Substitutional Al next to a Fe interstitial defect in diamond cubic Si [Fd-3m] (charge +1, spin 2, about Cs symmetry, nucleus: Si with 4 Si at 2.36 to 2.40 Å and 1 Fe at 2.90 Å, 2.9 Å from the atom with the most spin, mean of 2 alike) was studied in DD-PBE0 on HSE06 geometries (remark: the isotropic part lacks core polarization), where its isotropic ²⁹Si hyperfine coupling a equals -5.61 MHz and its axial ²⁹Si hyperfine coupling b (A∥ = a + 2b) equals -0.49 MHz.

P in place of one Ta atom 0.6 Å below the N-terminated ε-TaN(10-11) surface (P relaxes off the site) was studied in BEEF-vdW on rescaled rev-vdW-DF2 geometries (remark: the same calculation in rev-vdW-DF2 missed its lab check on pure metals; reference state: metastable, as a structure with a displaced host atom lies lower), where its segregation energy (from the like site 3.7 Å deep, negative if this site is favored) equals -4.51 eV.

Within DFT-PBEsol, GaN [P6_3mc] (WZ, (10-10)[-12-10] shear loading, other σij = 0) is found to have a true shear stress (at 1.4% shear strain) of 1.51 GPa, a true shear stress (at 3.5% shear strain) of 3.76 GPa, a true shear stress (at 7% shear strain) of 7.35 GPa, a true shear stress (at 10.5% shear strain) of 10.7 GPa, a true shear stress (at 14% shear strain) of 13.6 GPa and a true shear stress (at 17.5% shear strain) of 16.0 GPa.

Within detailed balance with unit sticking on optB88-vdW//rev-vdW-DF2, W(CO)6 adsorbed on the Si-terminated (112) surface of tetragonal WSi2 (remark: the same calculation in rev-vdW-DF2 missed its lab check on binding energies) is found to have a log10 of the desorption rate constant in s⁻¹ (200 °C) of 9.8, a log10 of the desorption rate constant in s⁻¹ (300 °C) of 11.3 and a log10 of the desorption rate constant in s⁻¹ (400 °C) of 12.3.